Simulation summary

Cs2EuF5 (C2/m) | r2SCAN | average QTAIM atomic volume of Cs: 35.2 Å³ | average QTAIM atomic volume of Eu: 15.3 Å³ | average QTAIM atomic volume of F: 17.5 Å³
Ti6VZn5 (Cmmm) | r2SCAN | average QTAIM atomic volume of Ti: 12.2 Å³ | average QTAIM atomic volume of V: 17.2 Å³ | average QTAIM atomic volume of Zn: 18.9 Å³
BaLaZnRuO6 (I-4) | r2SCAN | average QTAIM atomic volume of Ba: 20.2 Å³ | average QTAIM atomic volume of La: 18.3 Å³ | average QTAIM atomic volume of Zn: 8.3 Å³ | average QTAIM atomic volume of Ru: 9.6 Å³ | average QTAIM atomic volume of O: 11.9 Å³
AlSbO3 (R-3) | r2SCAN+rVV10 | average QTAIM atomic volume of Al: 3.1 Å³ | average QTAIM atomic volume of Sb: 24.1 Å³ | average QTAIM atomic volume of O: 13.8 Å³
HfZrSbAs (P-3m1) | r2SCAN | average QTAIM atomic volume of Hf: 15.0 Å³ | average QTAIM atomic volume of Zr: 15.2 Å³ | average QTAIM atomic volume of Sb: 31.9 Å³ | average QTAIM atomic volume of As: 25.9 Å³
NiPd2I6 (C2/m) | r2SCAN+U+rVV10 | average QTAIM atomic volume of Ni: 12.6 Å³ | average QTAIM atomic volume of Pd: 20.8 Å³ | average QTAIM atomic volume of I: 39.7 Å³
Rb4KPu3O12 (I4/m) | r2SCAN+U | average QTAIM atomic volume of Rb: 23.8 Å³ | average QTAIM atomic volume of K: 17.1 Å³ | average QTAIM atomic volume of Pu: 13.7 Å³ | average QTAIM atomic volume of O: 15.2 Å³
Ra2YO3Cl (P4/nmm) | r2SCAN | average QTAIM atomic volume of Ra: 28.6 Å³ | average QTAIM atomic volume of Y: 12.7 Å³ | average QTAIM atomic volume of O: 16.6 Å³ | average QTAIM atomic volume of Cl: 31.6 Å³